DFT results

compound; space group; method; remark; result; observed
aluminum selenide (AlSe); P6_3/mmc; HSE06; -; calculated least direct gap 2.96 eV; -
AgCuHgSiS4; I-4; HSE06; -; "calculated least direct gap 1.47 eV; calculated band gap with spin-orbit coupling 1.46 eV"; -
Ga2SiTe; I-42d; r2SCANh; -; "calculated least direct gap 1.66 eV; calculated band gap with spin-orbit coupling 1.37 eV; density 4.77 g/cm³; energy above competing phases 22 meV/atom"; -
beta-GaS; P6_3/mmc; HSE06; -; calculated least direct gap 2.76 eV; smallest direct gap = 3.1 eV (hexagonal layered)
NdNiSb; F-43m; HSE06; 4f levels left out; "calculated least direct gap 1.55 eV; calculated band gap with spin-orbit coupling 0.51 eV"; -
bismuth scandium selenide (BiScSe); Pnma; HSE06; -; "calculated least direct gap 1.12 eV; calculated band gap with spin-orbit coupling 0.40 eV"; -
Ag2In2Te3S; C2; HSE06+D3; -; "calculated least direct gap 1.18 eV; calculated band gap with spin-orbit coupling 1.02 eV; density 5.98 g/cm³; energy above competing phases 25 meV/atom"; -
Be2Sn2As3P; C2; HSE06; -; "calculated least direct gap 1.53 eV; calculated band gap with spin-orbit coupling 1.26 eV; density 4.94 g/cm³; energy above competing phases 6 meV/atom"; -
lanthanum neodymium zirconium oxide (LaNdZr2O7); Imma; r2SCAN; 4f levels left out; calculated least direct gap 4.33 eV; -
YGaTeO6; P-31c; HSE06; -; calculated least direct gap 5.43 eV; -
titanium tin oxide (Ti3Sn7O20); Cmmm; HSE06; -; calculated least direct gap 3.23 eV; -
barium gallium selenide (BaGa2Se4); Cccm; HSE06; -; calculated least direct gap 2.95 eV; -